Simulation summary

amorphous InGaZnO4 of low density (5.53 g/cm³), O atom (bonded to 2 Ga and 1 Zn; to 1 Ga and 3 Zn without the defect; 1.74 Å from the defect) at an O vacancy (charge +2; the missing O was bonded to 1 In, 1 Ga and 1 Zn; nearest metals Ga at 2.0 Å, Zn at 2.1 Å, In at 2.3 Å, Ga at 2.6 Å and Ga at 3.3 Å) by DFT-r2SCAN (remark: such values missed their lab check; a learned potential made the glass; includes a lasting rearrangement of the glass) => C_Q (e²qQ/h) of ¹⁷O 5.28 MHz, asymmetry parameter η of the electric field gradient tensor 0.34
amorphous In-Zn-O with In:Zn = 2:1, O atom (bonded to 3 In and 1 Zn; 3.44 Å from the defect) at interstitial H (charge -1; as a hydroxyl; nearest metals Zn at 2.6 Å, In at 2.7 Å, In at 2.8 Å, Zn at 2.9 Å and In at 3.1 Å) by DFT-r2SCAN (remark: such values missed their lab check; a learned potential made the glass; it may ionize in a larger cell; metals trap two of the electrons, and in HSE06 such forms are almost never as stable as charge +1) => C_Q (e²qQ/h) of ¹⁷O 1.35 MHz, asymmetry parameter η of the electric field gradient tensor 0.63